Simulation summary

indium vacancy near the Al2O3/In0.5Ga0.5As(110) interface, d = 7.0 Å from interface 2 into In0.5Ga0.5As, bottom (110) face of In0.5Ga0.5As facing Al2O3, 4-fold As coordination / HISS (remark: one site in one model; a metastable level in HSE06; the defect moves or rebonds away from this site; the same calculation in HSE06 missed its lab check) / (+3/+2) charge transition level above the VBM of In0.5Ga0.5As 0.48 eV / (+2/+1) charge transition level above the VBM of In0.5Ga0.5As 0.01 eV / (+1/0) charge transition level above the VBM of In0.5Ga0.5As 0.66 eV